First-principles data

Crystal, Symmetry, Case, Theory, Remark, Result
As9In5Pr12, "P31m, No. 157", -, r2SCAN+rVV10, 4f levels left out, calculated band gap 0.0 eV
MgHf2ZnAl8, Pmmm, "(001) surface, sites: 1", "RPA, on RPBE's structures", -, adsorption energy of H in the RPA 0.02 eV; adsorption energy of N in the RPA -1.29 eV; adsorption energy of H less that of N in the RPA 1.31 eV
AsOYZn, "R-3m, No. 166", -, r2SCAN+rVV10, -, volume 17 Å³/atom
Fe2MgO3, "P-1, No. 2", -, r2SCAN+U, -, volume 10 Å³/atom
AlAu (011) surface, "Pnma, No. 62", -, DFT-LDA, -, surface energy 1.2 J/m2
B2CdO5Sr (100) surface, "P21/c, No. 14", -, r2SCAN meta-GGA, -, ionization energy 6.1 eV
Na6SeS5, P31m, -, r2SCAN+rVV10, -, formation energy -1.0 eV/atom
Cs12GeSe12Zn5, "P1, No. 1", -, r2SCAN+rVV10, -, bulk modulus 18 GPa